Cs2CaF4 (0 0 1) in I4/mmm, tetragonal (thickness t = 14.7 Å) was studied in HSE, where its nearest-neighbor distance averaged over all atoms equals 2.490 Å, its film thickness measured between the outermost atomic centers equals 11.97 Å and its minimum interatomic distance equals 2.234 Å. K2CdSiTe4 (1 0 0) in I-42m, tetragonal (thickness t = 8.5 Å) was studied in HSE, where its nearest-neighbor distance averaged over all atoms equals 2.822 Å, its film thickness measured between the outermost atomic centers equals 7.330 Å and its minimum interatomic distance equals 2.525 Å. CN (0 1 0) in Pnnm, orthorhombic (thickness t = 13.2 Å) was studied in r²SCAN, where its nearest-neighbor distance averaged over all atoms equals 1.413 Å, its film thickness measured between the outermost atomic centers equals 11.43 Å and its minimum interatomic distance equals 1.377 Å. Within r²SCAN, LaPtGe3 (1 0 0) in P2/m, monoclinic (thickness t = 4.2 Å) is found to have a nearest-neighbor distance averaged over all atoms of 2.640 Å, a film thickness measured between the outermost atomic centers of 2.820 Å and a minimum interatomic distance of 2.504 Å. Ti2Cr2CN3 (11-20) in R-3m, rhombohedral (thickness t = 5.9 Å) was studied in GGA-PBEsol (remark: doubtful), where its nearest-neighbor distance averaged over all atoms equals 1.925 Å, its film thickness measured between the outermost atomic centers equals 4.430 Å and its minimum interatomic distance equals 1.848 Å. Within GGA-PBEsol, a slab model of the (0001) surface of Ag3Ga2 (thickness ≈ 11 Å, In substituted for the outermost Ga) is found to have a nearest-neighbor distance averaged over all atoms of 2.678 Å, a thickness t measured between outermost atomic centres of 9.553 Å and a distance from a substituted site to the nearest host atom in the film of 2.735 Å. YScZnIn (1 1 0) in F-43m, cubic (thickness t = 5.0 Å) was studied in r²SCAN, where its nearest-neighbor distance averaged over all atoms equals 2.913 Å, its film thickness measured between the outermost atomic centers equals 3.251 Å and its minimum interatomic distance equals 2.819 Å. Mg2Ga2Al3 (1 0 0) in C2/m, monoclinic (thickness t = 14.2 Å) was studied in r²SCAN, where its nearest-neighbor distance averaged over all atoms equals 2.651 Å, its film thickness measured between the outermost atomic centers equals 12.57 Å and its minimum interatomic distance equals 2.488 Å. YPt2Al (11-20) in R-3m, rhombohedral (thickness t = 8.7 Å) was studied in r²SCAN, where its nearest-neighbor distance averaged over all atoms equals 2.636 Å, its film thickness measured between the outermost atomic centers equals 6.434 Å and its minimum interatomic distance equals 2.531 Å. V3SiC (1 1 0) in Cmcm, orthorhombic (thickness t = 11.5 Å) was studied in r²SCAN, where its nearest-neighbor distance averaged over all atoms equals 2.064 Å, its film thickness measured between the outermost atomic centers equals 10.72 Å and its minimum interatomic distance equals 1.907 Å. Within HSE, RbNa2SbO4 (1 0 0) in I-42m, tetragonal (thickness t = 14.9 Å) is found to have a nearest-neighbor distance averaged over all atoms of 2.099 Å, a film thickness measured between the outermost atomic centers of 13.84 Å and a minimum interatomic distance of 1.859 Å. Within HSE, Fr2NaInF6 (1 1 0) in Fm-3m, cubic (thickness t = 6.4 Å) is found to have a nearest-neighbor distance averaged over all atoms of 2.263 Å, a film thickness measured between the outermost atomic centers of 5.626 Å and a minimum interatomic distance of 2.031 Å. The (010) surface of Sc3GaN4 in C2/m (4.7 Å film) was studied in HSE, where its nearest-neighbor distance averaged over all atoms equals 2.005 Å, its film thickness measured between the outermost atomic centers equals 3.074 Å and its minimum interatomic distance equals 1.850 Å. SrIn2SnO6 (11-20) in R-3, rhombohedral (thickness t = 5.5 Å) was studied in HSE, where its nearest-neighbor distance averaged over all atoms equals 2.078 Å, its film thickness measured between the outermost atomic centers equals 4.177 Å and its minimum interatomic distance equals 1.977 Å. RuZn4 (1 1 0) in I4/m, tetragonal (thickness t = 13.2 Å) was studied in r²SCAN, where its nearest-neighbor distance averaged over all atoms equals 2.569 Å, its film thickness measured between the outermost atomic centers equals 12.16 Å and its minimum interatomic distance equals 2.484 Å. MgAgCuIn (1 1 0) in F-43m, cubic (thickness t = 6.9 Å) was studied in r²SCAN, where its nearest-neighbor distance averaged over all atoms equals 2.774 Å, its film thickness measured between the outermost atomic centers equals 4.972 Å and its minimum interatomic distance equals 2.700 Å.